{"compound": "Ta at the symmetric Σ17 [001] tilt grain boundary with (530) boundary plane in bcc Mo", "system": "replacing molybdenum 3.0 Å from the grain-boundary plane, one solute atom for every 0.87 nm²", "method": "r2SCAN meta-GGA", "remark": "this method missed its lab check", "impurity segregation energy with respect to the substitutional position in bulk Mo (negative = attractive) [eV]": 0.01}